Q: What does DFT (r2SCAN) give for Al1 F6 Ga1 (#148)?
A: The constant-volume specific heat capacity at 298 K is 0.733 J/(g K).

Task: estimate the r2SCAN+U result for Mn1 O6 Si2 Sr1 (#15).
Answer: constant-volume specific heat capacity at 298 K 0.584 J/(g K)

Task: estimate the DFT (r2SCAN) result for chalcopyrite ZnSnN$_2$.
Answer: constant-volume specific heat capacity at 298 K 0.356 J/(g K)

Q: What does r2SCAN+rVV10 give for Ca1 La2 Te4 (#122)?
A: The constant-volume specific heat capacity at 298 K is 0.206 J/(g K).

Task: estimate the r2SCAN+rVV10 result for As2 S2 Se1 (#14).
Answer: constant-volume specific heat capacity at 298 K 0.391 J/(g K)

Task: estimate the DFT (r2SCAN) result for güggenite (Cu$_2$MgO$_3$).
Answer: constant-volume specific heat capacity at 298 K 0.595 J/(g K)

Q: What does DFT (r2SCAN) give for Ba1 O7 Si2 Zr1 (#14)?
A: The constant-volume specific heat capacity at 298 K is 0.475 J/(g K).

Q: What does r2SCAN+rVV10 give for Nd1 Te2 Tl1 (#166)?
A: The constant-volume specific heat capacity at 298 K is 0.163 J/(g K).

Task: estimate the DFT (r2SCAN) result for Bi1 Lu1 O3 (#62).
Answer: constant-volume specific heat capacity at 298 K 0.245 J/(g K)

Q: What does DFT (r2SCAN) give for O7 Sn2 Zn3 (#36)?
A: The constant-volume specific heat capacity at 298 K is 0.428 J/(g K).

Task: estimate the DFT (r2SCAN) result for Ag1 Cu2 P1 S4 (#121).
Answer: constant-volume specific heat capacity at 298 K 0.450 J/(g K)

Q: What does DFT (r2SCAN) give for Cu3 Ge4 Na2 O12 (#2)?
A: The constant-volume specific heat capacity at 298 K is 0.547 J/(g K).

Task: estimate the r2SCAN+rVV10 result for Ag1 La1 Se1 Sr1 Te2 (#63).
Answer: constant-volume specific heat capacity at 298 K 0.219 J/(g K)

Task: estimate the DFT (r2SCAN) result for Ca1 Cr1 O6 Te1 (#163).
Answer: constant-volume specific heat capacity at 298 K 0.515 J/(g K)

Q: What does DFT (r2SCAN) give for trirutile-type Al$_2$TeO$_6$?
A: The constant-volume specific heat capacity at 298 K is 0.528 J/(g K).

Task: estimate the r2SCAN+rVV10 result for Cs1 Se3 Tb1 Zn1 (#63).
Answer: constant-volume specific heat capacity at 298 K 0.244 J/(g K)

Task: estimate the r2SCAN+U result for β-FeSO$_4$.
Answer: constant-volume specific heat capacity at 298 K 0.644 J/(g K)

Q: What does r2SCAN+rVV10 give for Ca5 Se4 Te1 (#87)?
A: The constant-volume specific heat capacity at 298 K is 0.370 J/(g K).

Q: What does r2SCAN+U give for F6 Mg1 Mo1 (#148)?
A: The constant-volume specific heat capacity at 298 K is 0.704 J/(g K).

Q: What does r2SCAN+U give for Co3 O14 P4 Sr1 (#14)?
A: The constant-volume specific heat capacity at 298 K is 0.593 J/(g K).

Q: What does DFT (r2SCAN) give for H1 Se1 Y1 (#187)?
A: The constant-volume specific heat capacity at 298 K is 0.311 J/(g K).

Task: estimate the r2SCAN+rVV10 result for C$_{10}$H$_8$CoN$_6$O$_4$S$_2$ (#2).
Answer: constant-volume specific heat capacity at 298 K 0.893 J/(g K)

Task: estimate the DFT (r2SCAN) result for B1 K1 O8 S2 (#130).
Answer: constant-volume specific heat capacity at 298 K 0.736 J/(g K)

Task: estimate the DFT (r2SCAN) result for Pd(BF4)F (P4/n).
Answer: constant-volume specific heat capacity at 298 K 0.602 J/(g K)